## gas-phase protolysis Si(CH3)3(N(CH3)2) + CH3SH → Si(CH3)2(N(CH3)2)(SCH3) + CH4
PBE0-D3(BJ)//ωB97X-D3(BJ) results
reaction enthalpy at 298 K: -75.5 kJ/mol

## zinc-blende GaAs, complex of substitutional copper on the gallium site and substitutional nitrogen on the arsenic site (Cu$_{Ga}$–N$_{As}$), in its lowest form at each charge
DFT-HSE06 results
change in formation energy at a hydrostatic volume change of -1.5% (charge -2, Fermi level at the valence band top): -230 meV
change in formation energy at a hydrostatic volume change of +1.5% (charge -2, Fermi level at the valence band top): 215 meV
change in formation energy at -2% biaxial strain in the (001) plane in the most favourable orientation (charge -2, Fermi level at the valence band top): -534 meV
change in formation energy at +2% biaxial strain in the (001) plane in the most favourable orientation (charge -2, Fermi level at the valence band top): 36 meV
change in formation energy at -1% strain under uniaxial stress along [110] in the most favourable orientation (charge -2, Fermi level at the valence band top): -215 meV
change in formation energy at +1% strain under uniaxial stress along [110] in the most favourable orientation (charge -2, Fermi level at the valence band top): 3 meV

## layered hexagonal (held flat) GaN with Li on 12.5% of the cation sites and P on 12.5% of the cation sites, stress-free, one quasi-random Ga36Li6P6N48 cell
DFT-r2SCAN results
remark: not checked against measurements
energy relative to the wurtzite phase: 361.4 meV per formula unit

## an extra Co atom in amorphous Al2SiO5, charge +3, Fermi level at mid-gap, mean over cells' lowest sites
PBEsol on r2SCAN geometries results
remark: not checked against measurements; a learned potential made the glass; charge or spin leaves the guest in some cells; this method may prefer other sites
solution energy (against bulk Co): 5.00 eV
solution energy (against a free Co atom): -0.82 eV

## five-coordinate site of α-AlF$_3$(01-12), ligand transfer F* + SiCl3(CH3) → Cl* + SiFCl2(CH3), which hands Cl to a top Al atom (originally bonded to 5 F), 1.92 nm² cell
r2SCAN+rVV10 results
remark: not checked against measurements; the ligand ends on another atom
reaction energy (from the separated reactants to the separated products): -0.17 eV
desorption energy of the gaseous product: 0.64 eV

## cleavage of the SiF$_2$-Si back bond (the Si-Si bond) by water with H$_3$PO$_4$ as helper on an edge of a ten-atom Si cluster capped with H, representing a Si(100) face, in aqueous solution, 3 further explicit waters, etchant at 1 mol/L, associative path
r2SCAN-D4/SMD//B3LYP-D4 results
remark: this method missed its lab check
Gibbs energy of the reactant complex relative to the separated reactants (25 °C): 30.8 kJ/mol
Gibbs energy of the first transition state relative to the separated reactants (Si-O forms and 2 H transfers, 25 °C): 55.1 kJ/mol
Gibbs energy of the intermediate relative to the separated reactants (adduct, 25 °C): 32.5 kJ/mol
Gibbs energy of the second transition state relative to the separated reactants (Si-Si breaks and 2 H transfers, 25 °C): 78.8 kJ/mol
Gibbs energy of the product complex relative to the separated reactants (25 °C): -67.0 kJ/mol

## amorphous In-Ga oxide (In:Ga = 1:5), O atom (bonded to 3 Ga; 3.05 Å from the defect) at an O vacancy holding one H (charge +1; as H on metal; the missing O was bonded to 1 In and 2 Ga; nearest metals Ga at 1.7 Å, In at 2.1 Å, Ga at 2.3 Å, Ga at 3.2 Å and Ga at 3.4 Å)
DFT-r2SCAN results
remark: such values missed their lab check; a learned potential made the glass
quadrupole coupling C_Q of ¹⁷O: 5.41 MHz
field-gradient asymmetry η: 0.76

## a-In–Ga–Zn–O with cation ratio In:Ga:Zn = 2:1:3, O atom (bonded to 3 In and 1 Zn; 2.59 Å from the defect) at interstitial H (charge -1; as H on metal; nearest metals In at 1.9 Å, In at 2.5 Å, In at 2.5 Å, Zn at 2.5 Å and Ga at 2.7 Å)
DFT-r2SCAN results
remark: such values missed their lab check; a learned potential made the glass; usually not the lowest form at this charge
quadrupole coupling C_Q of ¹⁷O: 1.38 MHz
field-gradient asymmetry η: 0.75

## c-Si, complex of a substitutional platinum dopant and a substitutional tellurium dopant (Pt$_{Si}$–Te$_{Si}$), charge +1, spin 1/2, about Cs symmetry, nucleus: Te with 3 Si at 2.57 Å and 1 Pt at 2.59 Å, part of the defect, 2.59 Å from the atom with the most spin
DFT-HSE06 results
remark: rough, as it's sensitive to the k-mesh; the isotropic part lacks core polarization; in a test radical the isotropic part was over 25% off the all-electron value
isotropic ¹²⁵Te hyperfine coupling a: 112 MHz
axial ¹²⁵Te hyperfine coupling b (A∥ = a + 2b): 6.48 MHz

## pristine Pt(111), Br atom (bonded to 3 Pt of the surface) of reacted HBr (split into Br (on Pt) and H (on Pt)), coverage 0.94 per nm²
RPBE ΔSCF on r2SCAN+rVV10 geometries results
remark: not checked against measurements; other products may be lower
core-level Br 3d5/2 binding-energy shift (relative to Br bonded to H in gaseous HBr, after adding the adsorbate-free surface's work function): -2.76 eV

## aqueous cleavage of the Sn-O bond of Sn(CH3)(OH)2-OSn(OH)2CH3 (a cluster model of a tin-oxo resist) by oxalic acid, 3 further explicit waters, etchant at 1 mol/L, a path on which the metal first binds the new group
PBE0-D3(BJ)/SMD//B3LYP-D4 results
remark: this method missed its lab check; includes the metal's uptake of water; the metal may hold too few waters; forms with a further bridge, which can be much lower, were left out
Gibbs energy of the reactant complex relative to the separated reactants (25 °C): -35.3 kJ/mol
Gibbs energy of the first transition state relative to the separated reactants (Sn-O forms, 25 °C): -2.3 kJ/mol
Gibbs energy of the first intermediate relative to the separated reactants (with the bond whole and a new group other than water on the metal, 25 °C): -32.7 kJ/mol
Gibbs energy of the second intermediate relative to the separated reactants (with the bond whole and a new group other than water on the metal, 25 °C): -74.5 kJ/mol
Gibbs energy of the third transition state relative to the separated reactants (Sn-O breaks, 25 °C): -45.4 kJ/mol
Gibbs energy of the product complex relative to the separated reactants (25 °C): -62.4 kJ/mol

## α-GaN, complex of substitutional iron on the gallium site and substitutional magnesium on the gallium site (Fe$_{Ga}$–Mg$_{Ga}$), charge 0, spin 2, about Cs symmetry, nucleus: N with 1 Fe at 1.93 Å and 3 Ga at 1.96 to 1.98 Å, 1.93 Å from the atom with the most spin
PBEsol on HSE06 geometries results
remark: the sign means little, as η is near 1
quadrupole coupling eQVzz/h of ¹⁴N: -0.59 MHz

## rutile (TiO$_2$), substitutional vanadium on the titanium site, charge -1, spin 1, about D2h symmetry, nucleus: O with 2 Ti at 1.89 to 1.92 Å and 1 V at 2.01 Å, 2.01 Å from the atom with the most spin, mean of 4 alike
DFT-HSE06 results
principal ¹⁷O hyperfine value (smallest in size): 1.34 MHz
principal ¹⁷O hyperfine value (middle in size): 3.38 MHz
principal ¹⁷O hyperfine value (largest in size): 4.95 MHz
core-polarization part of the isotropic ¹⁷O hyperfine coupling: -0.11 MHz

## low-density a-InGaZnO$_4$ (ρ = 5.53 g/cm³), O atom (bonded to 1 In, 1 Ga and 2 Zn; 3.37 Å from the defect) at two interstitial H from a split H2 (charge 0; as one H on metal and a hydroxyl; the metals nearest to either H are Zn at 1.6 Å, Ga at 2.4 Å, Zn at 2.5 Å, Ga at 2.6 Å and Zn at 2.7 Å)
LAK on r2SCAN geometries results
remark: such values missed their lab check; a learned potential made the glass
quadrupole coupling C_Q of ¹⁷O: 3.81 MHz

## cuprite Cu$_2$O, complex of substitutional magnesium on the copper site and substitutional magnesium on the copper site (Mg$_{Cu}$–Mg$_{Cu}$), charge +2, atom: Mg with 4 O at 2.00 to 2.03 Å, part of the defect
HSE06 ΔSCF on r2SCAN geometries results
remark: such values missed their lab check, which had only other elements; the frozen core may make Mg's shifts 10 to 20% too large
core-level Mg 2p binding-energy shift (relative to Mg on Cu's site at charge +1): 0.88 eV

## polar Pca2₁ Hf$_{0.5}$Zr$_{0.5}$O$_2$ with cation-site Al and anion-site H fractions of 3.12% and 1.56% respectively, stress-free, one quasi-random Zr16Hf15AlO63H cell
r2SCAN+rVV10 results
effective coordination number of Al: 5.8
mean bond length of Al: 1.955 Å
effective coordination number of Hf: 6.8
mean bond length of Hf: 2.125 Å
effective coordination number of Zr: 6.7
mean bond length of Zr: 2.142 Å